Computed values

crystal, symmetry, functional, result
Li8La7Ge10, Cmmm, DFT-r2SCAN, density of states at the Fermi level 0.18 per eV per atom
La3YTe6, R-3, r²SCAN+rVV10, enthalpy of formation -1.73 eV atom⁻¹
orthorhombic HfNbMo₆, "Amm2, no. 38", DFT-r2SCAN, elastic stiffness C44 69.3 GPa; elastic stiffness C55 134 GPa; elastic stiffness C66 73.6 GPa
tetragonal Li₂MnF₄, "P4₃22, no. 95", r²SCAN+U, μ_Mn 4.21 μB
monoclinic La₂IrAg, "P2₁/m, no. 11", DFT-r2SCAN, ρλ product along the least favorable axis 24.4 ×10⁻¹⁶ Ω m²
tetragonal Ti₅VPt₂, "P4̄m2, no. 115", DFT-r2SCAN, ρλ product along the least favorable axis 29.1 ×10⁻¹⁶ Ω m²
cubic NpBe₁₃, "Fm3̄c, no. 226", DFT-r2SCAN, Np 6d electron count per atom (filled states) 2.5; band center ε_6d − E_F of occupied Np states -2.76 eV; Np 5f electron count per atom (filled states) 3.9; band center ε_5f − E_F of occupied Np states -0.78 eV
orthorhombic Tl₂BiF₅, "Immm, no. 71", r²SCAN shifted to the HSE06 gap, n_∞ 1.80; high-frequency dielectric constant 3.24; refractive index n (λ = 589 nm) 1.85; static electronic birefringence 0.068; birefringence Δn at 589 nm 0.079; Abbe value 25
tetragonal Sc₂TiGaN, "P4/mmm, no. 123", DFT-r2SCAN, imaginary part of the dielectric constant due to interband transitions at 3 eV 16; imaginary part of the dielectric constant due to interband transitions at 5 eV 6.8
tetragonal GdScV₂O₈, "I4̄m2, no. 119", r²SCAN shifted to the HSE06 gap, optical absorption edge at 1 μm⁻¹ (direct transitions only) 4.65 eV; theoretical onset energy in excess of the band gap E_g 0.36 eV; optical absorption edge at 10 μm⁻¹ (direct transitions only) 5.10 eV; α at 589 nm (direct transitions only) 0.00 per μm; theoretical maximum power conversion efficiency of a 0.5 μm thick solar cell from direct absorption 0.0 %
monoclinic AcMoO₄Br, "C2/m, no. 12", DFT-r2SCAN, electron effective mass m_n* (density of states) 2.3 m0; N_C (300 K) 8.7e+19 per cm³; gap to the next-higher conduction band 0.14 eV; m_h* 1.4 m0; valence band DOS mass 9.1 m0; effective valence band density of states (300 K) 6.9e+20 per cm³
EuBN2, R-3c, DFT-r2SCAN, B_0 133 GPa
tetragonal Pd₂AuSb, "P4/mmm, no. 123", DFT-r2SCAN, real dielectric function ε_1(633 nm) -8.4; absorptive part ε_2 of the complex permittivity for 633 nm light 21
tetragonal LaAu₂Al₂, "I4/mmm, no. 139", DFT-r2SCAN, hyperbolic bandwidth 0.00 eV; ⟨ε_2^inter⟩ (800–2500 nm) 28
trigonal FrZn₂F₆, "P3̄1m, no. 162", DFT-r2SCAN, imaginary part of the dielectric constant due to interband transitions at 3 eV 0.15; imaginary part of the dielectric constant due to interband transitions at 5 eV 0.03
K2PaV2O7, C2/m, r²SCAN+U, effective mass of electrons 4.20 m0